First-principles data

A 2D sheet of VReS4 was studied in HSE06, where its theoretical direct gap Eg,dir equals 1.879 eV. Within LDA, GeSb2Se4 (R3m) (remark: doubtful: it includes the strain energy of another functional's geometry) is found to have a total energy with respect to the I-4m2 structure of -97.16 meV/atom. FePtNi3 (I4mm) (-1% biaxial strain in the (001) plane) was studied in PBE, where its DOS within ~0.2 eV of EF equals 1.275 states/eV per atom, its spin polarisation near the Fermi level equals -66.28 %, its largest on-site spin moment equals 2.738 μ_B, its strain energy equals 1.872 meV/atom and its avg. in-plane stress (+ = tension) equals -2.689 GPa. Cu3TeS3Cl (R3m) ((0001) biaxial strain, ε = -1.6%) was studied in SevenNet-0 (machine-learned potential), where its strain energy equals 1.857 meV/atom and its avg. in-plane stress (+ = tension) equals -0.879 GPa.